Computed values

PET-MAD-S 1.6 (machine-learned potential) predicts that W5Mo3 in P2 has a volume per atom of 15.9 Å^3/atom.
DFT-PBEsol predicts that trigonal ordered Ge0.25Si0.75 in P3m1 ((0001) in-plane biaxial strain of +2.4%) has a strain-induced change in total energy of 15.23 meV per atom and an average in-plane normal stress (+ tensile, − compressive) of 4.722 GPa.